Computed values

According to ωB97M-V with measured sublimation enthalpies and rev-vdW-DF2's formation energy of the solid, the reaction Ru(acac)2(CO)2(g) + 3/2 [Al(N(CH3)2)3]2(g) → RuAl(s) + 2 Al(N(CH3)2)2(acac)(g) + 5 CH3NCH2(g) + 2 CO(g) + 5/2 H2(g) (acac: acetylacetonate) (remark: this method missed its lab check) has an enthalpy of reaction at 298 K of 5.64 eV.
At the ωB97M(2) with measured sublimation enthalpies level, the reaction MoO2Br2(g) + 2/3 NH3(g) → Mo(s) + 1/3 N2(g) + O2(g) + 2 HBr(g) (remark: the same calculation in ωB97M-V missed its lab check) shows an enthalpy of reaction at 298 K of 5.26 eV.
At the ωB97M-V with measured sublimation enthalpies level, the reaction Ru(EtCp)2(g) + 37 O3(g) → Ru(s) + 14 CO2(g) + 37 O2(g) + 9 H2O(g) (remark: this method missed its lab check) shows an enthalpy of reaction at 298 K of -149.25 eV.
At the ωB97M(2) with measured sublimation enthalpies and rev-vdW-DF2's formation energy of the solid level, the reaction Ru(tmm)(CO)3(g) + 1/3 Si3H8(g) → RuSi(s) + 2 C2H4(g) + 3 CO(g) + 1/3 H2(g) (tmm: trimethylenemethane) (remark: the same calculation in ωB97M-V missed its lab check) shows an enthalpy of reaction at 298 K of 0.63 eV.
At the ωB97M-V with measured sublimation enthalpies level, the reaction RhCp(CO)2(g) → Rh(s) + 5/2 C2H2(g) + 2 CO(g) (remark: this method missed its lab check) shows an enthalpy of reaction at 298 K of 5.01 eV.
According to CCSD(T) with measured sublimation enthalpies and rev-vdW-DF2's formation energy of the solid, the reaction Ni(acac)2(g) + SiH3CH3(g) → NiSi(s) + 1/2 CH2CCHCCH(g) + 3/2 CH3CCH(g) + 4 CO(g) + 6 H2(g) (acac: acetylacetonate) has an enthalpy of reaction at 298 K of 7.56 eV.
According to CCSD(T) with measured sublimation enthalpies and rev-vdW-DF2's formation energy of the solid, the reaction 2 Al(CH3CH(CH2)CH3)3(g) + Ir(C2H4)2Cp(g) → IrAl(s) + AlCp(g) + 6 CH3C(CH2)CH3(g) + 2 C2H4(g) + 3 H2(g) has an enthalpy of reaction at 298 K of 2.94 eV.
At the CCSD(T) with measured sublimation enthalpies level, the reaction Ir(C2H4)2(acac)(g) + 47/2 H2O2(g) → Ir(s) + 9 CO2(g) + 31 H2O(g) (acac: acetylacetonate) shows an enthalpy of reaction at 298 K of -78.97 eV.
According to ωB97M-V with measured sublimation enthalpies and rev-vdW-DF2's formation energy of the solid, the reaction MoF6(g) + 7 SiH2Cl2(g) → MoSi2(s) + 7/2 SiCl4(g) + 3/2 SiF4(g) + 7 H2(g) (remark: this method missed its lab check) has an enthalpy of reaction at 298 K of -10.41 eV.
According to ωB97M(2) with measured sublimation enthalpies and rev-vdW-DF2's formation energy of the solid, the reaction Cu(acac)2(g) + 8 Al(CH3)2Cl(g) → CuAl2(s) + 2 Al(acac)(CH3)2(g) + 4 Al(CH3)Cl2(g) + 8 CH3(g) (acac: acetylacetonate) (remark: the same calculation in ωB97M-V missed its lab check) has an enthalpy of reaction at 298 K of 9.10 eV.
At the ωB97M-V with measured sublimation enthalpies and rev-vdW-DF2's formation energy of the solid level, the reaction Ti(N(CH3)2)3Cp(g) + 2 SiHCl3(g) + 3 H2(g) → TiSi2(s) + 3 CH3NCH2(g) + 5/2 C2H4(g) + 6 HCl(g) (remark: this method missed its lab check) shows an enthalpy of reaction at 298 K of 7.64 eV.
According to CCSD(T) with measured sublimation enthalpies and rev-vdW-DF2's formation energy of the solid, the reaction 2 Ni(PF3)4(g) + SiHCl3(g) + H2(g) → Ni2Si(s) + 8 PF3(g) + 3 HCl(g) has an enthalpy of reaction at 298 K of 4.22 eV.
According to CCSD(T) with measured sublimation enthalpies and rev-vdW-DF2's formation energy of the solid, the reaction Ru(chd)(CO)3(g) + 8 Al(CH3)3(g) → RuAl6(s) + 2 AlH(CH3)2(g) + C6H6(g) + 3 CO(g) + 20 CH3(g) (chd: 1,3-cyclohexadiene) has an enthalpy of reaction at 298 K of 34.05 eV.
At the ωB97M-V with measured sublimation enthalpies and rev-vdW-DF2's formation energy of the solid level, the reaction NiCp(NO)(g) + 7/2 SiH2I2(g) → NiSi2(s) + CpH(g) + 3/2 SiI2(g) + 1/2 N2(g) + H2O(g) + 4 HI(g) (remark: this method missed its lab check) shows an enthalpy of reaction at 298 K of -0.67 eV.
At the ωB97M-V with measured sublimation enthalpies and rev-vdW-DF2's formation energy of the solid level, the reaction TiCl4(g) + 3/2 [AlCl3]2(g) + 13/2 H2(g) → Al3Ti(s) + 13 HCl(g) (remark: this method missed its lab check) shows an enthalpy of reaction at 298 K of 13.55 eV.
At the ωB97M-V with measured sublimation enthalpies and rev-vdW-DF2's formation energy of the solid level, the reaction Ta((CH3)3CN)(N(CH3)2)3(g) + Si2H6(g) → TaSi2(s) + CH3C(CH2)CH3(g) + 2 CH3NCH2(g) + 2 HCN(g) + 13/2 H2(g) (remark: this method missed its lab check) shows an enthalpy of reaction at 298 K of 4.88 eV.